Bi2O6TeY6 (space group I4/mmm, no. 139); r²SCAN; reflectance contrast between polarisations at 633 nm: 14 points; red-green coordinate a* minus yellow-blue coordinate b*: 27
LiCu2ZnTe4 (space group I-42m); r²SCAN+rVV10; reflectance contrast between polarisations at 633 nm: 8 points
ZnHf2Se4 (space group Fd-3m); r²SCAN; reflectance contrast between polarisations at 633 nm: 0 points; ⟨ε_2^inter⟩ (λ = 800–2500 nm): 8.5; spectrally averaged (700–1350 nm) volume-normalised absorption of a small nanosphere in water: 23.9 μm² per μm³; spectrally averaged (400–700 nm) volume-normalised absorption of a small nanosphere in water: 7.0 μm² per μm³
NbS4Ta (space group R3m, no. 160); r²SCAN; reflectance contrast between polarisations at 633 nm: 9 points
LaO6Ta2 (space group P4/mmm, no. 123); r²SCAN; reflectance contrast between polarisations at 633 nm: 1 points
2H-tantalum(IV) sulfide; r²SCAN; reflectance contrast between polarisations at 633 nm: 10 points
Bi3La4O4Sr2Te (space group P4/mmm, no. 123); r²SCAN; reflectance contrast between polarisations at 633 nm: 9 points; red-green coordinate a* minus yellow-blue coordinate b*: 28
K3O7W2 (space group I4/mmm, no. 139); r²SCAN+rVV10; reflectance contrast between polarisations at 633 nm: 13 points